Calculated properties

When Sr2MgPBi [P4/mmm] is calculated with PET-MAD-S 1.6 (machine-learned potential), the bulk modulus B is 37 GPa.

We ran DFT-PBEsol on Mg2CdBN3 [P63/mmc] and found that its bulk modulus B is 105 GPa.

We ran DFT-PBEsol on the rubidium barium rhodium fluoride RbBaRhF6 [F-43m] and found that its bulk modulus B is 41 GPa.

When ordered Hg0.5Zn0.5Te [P63mc] is calculated with DFT-r2SCAN, the bulk modulus B is 44 GPa.

We ran DFT-PBEsol on MgSbTe2Br [C2/m] and found that its bulk modulus B is 26 GPa.

We ran SevenNet-l3i5 (machine-learned potential) on Rh8Cu [I4/mmm] and found that its bulk modulus B is 243 GPa.

We ran PET-OMat-S (machine-learned potential) on the cesium iron fluoride CsFeF6 [R-3] and found that its bulk modulus B is 12 GPa.

When Cs2CuAuCl2Br4 [I4/mmm] is calculated with MACE-MPA-0 (machine-learned potential), the bulk modulus B is 12 GPa.

When the Co-Pt-Cu compound Co4Pt5Cu [P4/mmm] is calculated with DFT-PBEsol, the bulk modulus B is 246 GPa.

When the vanadium cobalt silicide V5CoSi2 [P-4m2] is calculated with DFT-r2SCAN, the bulk modulus B is 218 GPa.

We ran MEAM (force field) on the Mn-Cr-Co compound Mn14CrCo [P4/mmm] and found that its bulk modulus B is 142 GPa.

We ran MACE-MPA-0 (machine-learned potential) on In5AlSb3As3 [P3m1] and found that its bulk modulus B is 46 GPa.

We ran DFT-PBEsol on the lutetium indium selenide LuInSe2 [R-3m] and found that its bulk modulus B is 44 GPa.

When FeNiAg2 [P4mm] is calculated with PET-OMat-S (machine-learned potential), the bulk modulus B is 112 GPa.

We ran DFT-PBEsol on AuIn3Sb2Te2 [P-4m2] and found that its bulk modulus B is 46 GPa.

We ran MACE-MPA-0 (machine-learned potential) on the titanium gallium nitride Ti3GaN [Cmcm] and found that its bulk modulus B is 145 GPa.

When VP [I41md] is calculated with DFT-r2SCAN, the bulk modulus B is 186 GPa.

When the strontium lutetium hafnium oxide SrLu2HfO6 [R-3] is calculated with MACE-MPA-0+D3(BJ) (machine-learned potential), the bulk modulus B is 126 GPa.

We ran DFT-r2SCAN on the strontium indium silicide Sr2In6Si [P-3m1] and found that its bulk modulus B is 43 GPa.

We ran HSE03 on HfMnIr2 [Fm-3m] and found that its bulk modulus B is 216 GPa.

We ran r²SCAN+D3(BJ) on Ca6SO2F6 [P-31m] and found that its bulk modulus B is 89 GPa.

When the chromium gallium carbide Cr3GaC2 [P63/mmc] is calculated with DFT-r2SCAN, the bulk modulus B is 181 GPa.

When CaBeAsH [P3m1] (at the lattice parameters of CaBePH) is calculated with SevenNet-0 (machine-learned potential), the bulk modulus B is 78 GPa.

When the Pt-Pb compound Pt2Pb5 [R-3m] is calculated with PET-OMAD-S (machine-learned potential), the bulk modulus B is 60 GPa.